## ordered LaGa$_{0.125}$Al$_{0.875}$O$_3$ (space group Pm$\bar{3}$m, No. 221)
HSE06 results
ion-clamped dielectric constant: 4.25
lowest zone-center optical phonon frequency: -142 cm^-1
highest optical phonon frequency for q → 0 including the nonanalytic term: 810 cm^-1

## orthorhombic La$_2$TiO$_5$
HSE06 results
ion-clamped dielectric constant: 3.94
lowest zone-center optical phonon frequency: 56 cm^-1
highest optical phonon frequency for q → 0 including the nonanalytic term: 873 cm^-1

## ordered Hf$_{0.25}$Zr$_{0.75}$O$_2$ (space group I$\bar{4}$2m, No. 121)
r2SCAN results
ion-clamped dielectric constant: 4.99
lowest zone-center optical phonon frequency: 73 cm^-1
highest optical phonon frequency for q → 0 including the nonanalytic term: 740 cm^-1